hydroxylated (101) face of α-cristobalite SiO2 with 4.9 OH nm⁻² present as single silanols, band of the antisymmetric Si-C stretch of CH3 bonded to Si (mixed with the skeletal bend at Si bonded to two C, Cl and O; rock of CH3 bonded to Si; one mode per cell) at the reacting site after the step O-H* + SiMe3Cl → O-SiMe2Cl* + CH4, 1.6 nm² cell by r²SCAN+rVV10 (remark: not checked against measurements; the product may have lower forms) -> surface-normal component of the infrared intensity per cell 1.9 km/mol